r2SCAN predicts that the vacancy–S complex (V<sub>O</sub>–S<sub>O</sub>) in wurtzite ZnO (minimum-energy geometry along the jump path) (remark: a rival form or path lies close; not checked against measurements) has a relaxation volume in charge state +2 with the Fermi level at the valence band maximum of 25.4 Å³ and a ΔV<sub>rel</sub> (q = +2, E<sub>F</sub> = E<sub>C</sub>) of 28.7 Å³.

r2SCAN predicts that the H–Na complex (H<sub>i</sub>–Na<sub>Cu</sub>) in cuprite Cu<sub>2</sub>O (charge +1, C1 symmetry, local vibrational mode: the 6th highest of 6, mostly of atoms other than the defect's H, in a phonon gap) (remark: its lab check passed, but had no case like this; the structure may be metastable in r2SCAN; may lie within the host's longitudinal optical band) has a harmonic vibrational wavenumber of 373 cm⁻¹.

r2SCAN gives an O vacancy in amorphous In-Sn-Zn oxide (In:Sn:Zn = 3:1:2) (remark: a learned potential made the glass; not checked against measurements) a standard deviation over sites of the lowest single-hop vacancy migration barrier, charge +2 of 0.30 eV.

optB88-vdW//rev-vdW-DF2 gives MoOBr<sub>4</sub> on the Si-terminated (110) surface of Mo<sub>5</sub>Si<sub>3</sub> (remark: the same calculation in rev-vdW-DF2 missed its lab check) an E<sub>ad</sub> (negative = bound) of -3.76 eV and an E<sub>form</sub> using solid Mo and HBr, H<sub>2</sub>O and H<sub>2</sub> gases as references of -5.17 eV.

r2SCAN+rVV10//rev-vdW-DF2 predicts that the elementary step AlH(CH<sub>2</sub>CHCH<sub>2</sub>)* + * → Al(CH<sub>2</sub>CHCH<sub>2</sub>)* + H* on Ni<sub>2</sub>Al<sub>3</sub>(10-11) with Al termination (remark: the same calculation in rev-vdW-DF2 missed its lab check) has an intrinsic activation energy of the surface step, from the adsorbed reactant of 0.40 eV.

DD-r2SCAN predicts that Ge on Ga's site next to N on O's site in β-Ga2O3 (C2/m) (in its lowest form at each charge) (remark: the supercell may bias an open shell's anisotropy; not checked against measurements) has a change in formation energy per unit tensile biaxial strain in the (001) plane for charge state +1 with the Fermi level at the valence band maximum of -47 meV/% and a ∂E<sub>form</sub>/∂ε for [100] uniaxial loading with free lateral relaxation, tensile strain positive, charge +1, Fermi energy at the VBM of -15 meV/%.

r2SCAN ΔSCF gives an O atom (of a hydroxyl; neighbours Zn at 2.10 Å (which has 4 O), Zn at 2.13 Å (4 O), In at 2.19 Å (5 O); H at 0.989 Å; 0.99 Å from the defect) at interstitial H (charge -1; as a hydroxyl; nearest metals Zn at 2.5 Å, Zn at 2.6 Å, Ga at 2.7 Å, In at 2.9 Å and Zn at 3.0 Å) in a-In–Ga–Zn–O with cation ratio In:Ga:Zn = 1:1:2 (remark: a learned potential made the glass; metals trap two of the electrons, and in HSE06 such forms are almost never as stable as charge +1; includes a lasting rearrangement of the glass; without the cell's charged background, about 0.2 eV higher per unit of positive charge) a core-electron binding energy shift ΔCEBE of O 1s from the O mean in the defect-free film of 1.00 eV.

DD-PBE0 on HSE06 geometries predicts that a Mn-for-Hf substitution in HfSiO<sub>4</sub> (#141) (charge +1, spin 2, about Cs symmetry, nucleus: Hf with 8 O at 2.06 to 2.38 Å, 3.9 Å from the atom with the most spin) (remark: hardly checked against measurements for such a metal; the ground state is unsure; the isotropic part lacks core polarization) has an isotropic component of the ¹⁷⁷Hf hyperfine tensor of -3.40 MHz and a dipolar ¹⁷⁷Hf hyperfine coupling constant T (A∥ = a<sub>iso</sub> + 2T) of -0.05 MHz.